Al1 Ni4 Y4 [C2/m] by r²SCAN -> interband ε2 (3 eV) 11, interband ε2 (5 eV) 5.0
Au2 Ca1 Ga2 Zn2 [R3̄m] by r²SCAN -> energy of formation -0.4 eV per atom